PET-OMat-S (machine-learned potential) gives monoclinic IrPtNi$_{2}$Si$_{4}$ (Pm) a formation energy of -0.59 eV/atom.

DFT (PBE) gives cubic InS (Fm$\bar{3}$m) a mass per unit volume of 5.291 g/cm^3, a mean nearest-neighbour distance of 2.846 Å, a unit-cell edge length a of 5.692 Å and a mean S-site bond distance (CN = 6) of 2.846 Å. Experiment gives InS (Pnnm) a density of 5.18 g/cm³.